DD-r2SCAN run on cubic scandium sesquioxide in Ia3̄, O vacancy (V_O), net spin 0 μB at charge 0 and 1 μB at charge -1 (remark: such values missed their lab check) finished: PL FWHM (0 K, hole capture, initial charge -1) = 0.54 eV
HSE06 on r2SCAN geometries run on GaN (gallium mononitride) in P6₃mc, recoiling N atom, wurtzite structure, bonded to 4 Ga, 192-atom cell at 0 K, kicked along [0.45 -1 0.55 0.56], 32° from pointing at a bonded neighbour, on a line that passes 1.0 Å from the Ga atom 1.6 Å ahead, one trajectory after a recoil of 15.7 eV (remark: not checked against measurements) finished: excess potential energy ΔE_pot over the pristine lattice at the trajectory's highest-energy snapshot = 13.92 eV
harmonic transition-state theory on RPBE//rev-vdW-DF2 run on reaction Ni(tmeda)Cl2* → Ni(tmeda)Cl* + Cl* on Al/Ni-terminated NiAl(110) precovered with 7.3 CH3 per nm², 1.64 nm² cell, tmeda: tetramethylethylenediamine (remark: only an estimate, as no saddle converged; may be too fast, as any rise to the separated fragments isn't counted; may be bound too weakly, as this method favours another spin; the reactant is unbound in this method, so this means little) finished: log10 kf(200 °C) in s⁻¹ = 10.6, log10 kf(300 °C) in s⁻¹ = 11.0, log10 kf(400 °C) in s⁻¹ = 11.3
r2SCAN+rVV10 with HSE06 band edges run on 3R-moly disulfide in R3m, substitutional Bi impurity at the Mo site (Bi_Mo) (remark: this method missed its lab check on levels) finished: E_ZPL (electron capture, initial charge 0) = 1.11 eV, relaxation energy for electron capture in charge state 0 = 0.04 eV, emission bandwidth at 300 K for electron capture by a center of charge 0 = 0.11 eV
HISS run on monoclinic HfO2 in P21/c, Lu on Hf's site next to Lu on Hf's site, net spin 1 μB at charge -1 and 0 μB at charge -2, in a metastable form at charge -1 (remark: one charge is never the lowest (negative U); the pair isn't bound at some charges; the host also self-traps holes; such values missed their lab check) finished: Franck-Condon photoionization energy for hole release from charge -1 = 2.70 eV
RPBE on r2SCAN geometries run on NbAl3 in I4/mmm, Mg on Nb's site (remark: not checked against measurements) finished: defect formation energy of dissolved Mg, chemical potentials fixed by bulk Mg and bulk Nb = 2.56 eV
r2SCAN+rVV10 run on (001)-oriented ferroelectric PbZr₀.₅Ti₀.₅O₃ film (P4mm) sandwiched between short-circuited cobalt-terminated CoAl(001) electrodes, 17 cation planes thick, ending in (Zr,Ti)O2, ordered alloy, CsCl-type CoAl strained to fit the film, abrupt single-domain model (remark: not checked against measurements; a band edge is near the Fermi level in r2SCAN+rVV10, so carriers may spill into the film) finished: normalized out-of-plane polarization P/P_bulk in the middle of the film = 90 %
r2SCAN+rVV10 run on initially bare cubic TaN(100), after adsorbing 5.2 H per nm², 0.77 nm² cell (remark: from a provisional projection; r2SCAN+rVV10's magnetism here may be an artefact; the slab may be too thin; the starting surface has a lower form) finished: ⟨ICOHP⟩ of intact Ta–N back bonds, before modification, surface Ta sites taking up 1 added H = -4.08 eV, post-modification mean ICOHP of surviving back bonds to N at surface Ta bonded to 1 added H = -3.73 eV
r2SCAN+rVV10 run on cluster of 2 Nb atoms on the bare GaAs(110) surface, lowest heaped or upright form (remark: an atom lies within the surface) finished: minimum Nb–Nb distance within the cluster = 2.33 Å, nearest-neighbour distance to surface As = 2.54 Å, Bader net charge on the supported cluster (positive = electron-deficient) = 1.59 e, net Hirshfeld spin moment of the cluster = 0.0 μ_B, E_adh, frozen free-cluster reference (positive = bound) = 6.50 eV
r2SCAN ΔSCF on HSE06 geometries run on Hf₀.₅Zr₀.₅O₂-on-SiO₂ dielectric stack on the (001) surface of silicon, O atom (bonded to 2 Si at 1.63 Å with an angle of 167°; 4.5 Å from the defect's centre; 0.1 Å into the Si from the Si/SiO2 interface at the channel's lower face) at an O vacancy (charge 0; 1.7 Å into the amorphous SiO2 from the SiO2/Hf0.5Zr0.5O2 interface nearest the channel's lower face) in a stack (remark: atoms' shifts narrowly missed their lab check; one small model of the interface; includes this model's interface dipole) finished: O 1s core-level shift (CLS) referenced to the mean binding energy within the a-SiO₂ on the channel's upper side in the absence of the defect = -1.00 eV
CCSD(T)//ωB97X-D3(BJ) run on dissociative attachment process e + SnCl₄(NH₃) → Cl⁻ + SnCl₃(NH₃) in the gas phase (remark: not checked against measurements) finished: Eth (thermochemical, 0 K) = -0.08 eV
r2SCAN+rVV10 run on initially clean α-MoO₃(010) slab in which 5.4 oxygen atoms per nm² have each been exchanged for 2 Cl, 1.29 nm² cell (remark: a rebuilt layer, which a real surface needn't reach; the slab may be too thin) finished: change in the vacuum level from the unmodified surface, with potentials aligned deep in the slab = -1.15 eV
r2SCAN+rVV10 run on clean Ge(001)-2×1, band of the scissor of PH2 bonded to Ge (one mode per cell) at the reacting site after the step PH3(g) → PH2* + H* (at the two atoms of one dimer (bare Ge and bare Ge)), 2.6 nm² cell (remark: not checked against measurements; the product may have lower forms) finished: absolute IR intensity A per cell (E-field perpendicular to the surface) = 1.7 km/mol
r2SCAN on HSE06 geometries run on zircon-type hafnium(IV) silicate, La–vacancy defect pair (La_Hf–V_O), charge +2, spin 1/2, about C1 symmetry, nucleus: O with 1 Si at 1.64 Å and 2 Hf at 2.11 to 2.26 Å, 2.68 Å from the atom with the most spin (remark: the defect's images may have set the spin's place) finished: ¹⁷O nuclear quadrupole coupling e²Qq/h = 3.13 MHz, net spin within the atom's Voronoi cell = 0.014 electrons
r2SCAN ΔSCF on r2SCAN+rVV10 geometries run on pristine copper (111) substrate, Cl atom (bonded to 3 Cu of the surface; one of 2 alike) of the adsorbed product of the step MoCl4* → MoCl3* + Cl* (earlier: MoCl5 dissociates at its bond to Cl), coverage 1.14 per nm² (remark: not checked against measurements; the product may have lower forms) finished: Cl 2p3/2 BE shift (after adding the work function of the surface without adsorbates, reference: Cl attached to H in HCl vapor) = -4.25 eV, Cl 2p3/2 BE shift, initial-state part (adsorbate-free surface WF added, reference: Cl bonded to H in gas-phase HCl) = 0.10 eV, electronic relaxation part of the work-function-corrected chlorine 2p3/2 XPS shift vs. Cl attached to H in HCl vapour (Φ of the adsorbate-free surface added) = -4.35 eV
r2SCAN+rVV10 run on single GaSe sheet on a polar monolayer In₂Te₃ substrate of the α-In₂Se₃ structure type, 2×2 on √3×√3 cells, rotated by 30°, the polar layer strained to fit, as the polar layer's dipole switches from away from GaSe to toward it (remark: not checked against measurements) finished: energy change ΔE = 0.51 meV/Å², change in the vacuum electrostatic potential offset V_top − V_bottom = 1.935 V, change in conduction band offset (GaSe CBM minus polar-layer CBM) = -0.930 eV, relative electrostatic potential shift ΔV_avg (GaSe atomic-site average minus polar-layer atomic-site average) = 0.941 V
LAK on r2SCAN geometries run on amorphous oxide with a metal composition of In:Ga:Zn = 1:2:1, O atom (neighbours Ga at 1.91 Å (which has 5 O), Ga at 2.14 Å (3 O), In at 2.16 Å (5 O), In at 2.26 Å (5 O); 3.78 Å from the defect) at an O vacancy holding one H (charge 0; as H on metal; the missing O was bonded to 2 Ga and 1 Zn; nearest metals Ga at 1.7 Å, Ga at 1.9 Å, Zn at 2.6 Å, Ga at 3.0 Å and Ga at 3.2 Å) (remark: not checked against measurements; a learned potential made the glass; it may ionize in a larger cell; this form is never the stable one in HSE06) finished: ¹⁷O Fermi contact term = -74.3 MHz, smallest-magnitude principal value of the ¹⁷O hyperfine tensor = -66.2 MHz, ¹⁷O hyperfine coupling Ayy (intermediate-magnitude principal value) = -66.3 MHz, principal ¹⁷O hyperfine coupling constant of largest magnitude = -90.3 MHz
ωB97X-D3(BJ) run on the transition state of the gas-phase protolysis BCl(OH)2 + H2O → B(OH)3 + HCl, singlet path finished: interatomic distance R(H-Cl) of the incipient bond = 1.75 Å, forming-bond H-Cl Mayer BO = 0.36
RPBE ΔSCF on r2SCAN+rVV10 geometries run on bare Ni(111), C atom (in C2H5Zn; bonded to 2 H, C and Zn) of the adsorbed product of the step ZnEt2 → ZnEt* + Et*, coverage 1.20 per nm² (remark: its lab check passed, but had no case like this; the product may have lower forms) finished: C 1s binding energy (referenced to the Fermi level, calibrated to one measured line) = 283.24 eV
rev-vdW-DF2 run on Mo(NH₃)I₂_ads → MoI₂_ads + NH₃_ads on Mo₂N(001) (β phase, Mo/N surface termination) (remark: this method puts whole depositions too far uphill; the program warned about an electronic state) finished: reaction energy E_rxn, non-interacting separate adsorbates = -0.11 eV
LAK on r2SCAN geometries run on amorphous-phase In₂O₃, O atom (bonded to 4 In; 2.87 Å from the defect) at an O vacancy (charge +2; the missing O was bonded to 4 In; nearest metals In at 2.2 Å, In at 2.6 Å, In at 2.7 Å, In at 2.8 Å and In at 3.6 Å) (remark: such values missed their lab check; a learned potential made the glass; includes a lasting rearrangement of the glass; the sign means little, as η is near 1) finished: NQCC C_Q for ¹⁷O = 1.09 MHz
BEEF-vdW on rev-vdW-DF2 geometries run on bare AlN(101̄0) surface, ordered monolayer of the sulfonic acid C8H18O3S (R-SO3H → RSO3* + H*, R = octyl, H* on a surface anion), 4.32 molecules per nm², 2 per cell (remark: this kind of calculation missed its lab check; such changes were mostly too negative) finished: ΔWF upon coating (vacuum-level offset, band bending not included) = -0.53 eV
PBE0-D3(BJ)//ωB97X-D3(BJ) run on reactant complex (RC) for the abstraction MoO₂Cl₂(g) + GeH₃(g) → MoO₂Cl(g) + GeH₃Cl(g), doublet (remark: not checked against measurements) finished: ΔH_298 with respect to the isolated reactants = -24.0 kJ mol⁻¹
PBEsol ΔSCF on r2SCAN geometries run on β-gallium sesquioxide, S–Li defect pair (S_O–Liᵢ), charge +1, on the O site with 3 Ga at 1.84 to 1.94 Å, atom: S with 3 Ga at 2.17 to 2.29 Å and 1 O at 2.81 Å, part of the defect (remark: such values missed their lab check, which had only other elements) finished: S 2p XPS chemical shift vs. S on the O site (q = 0) = 0.34 eV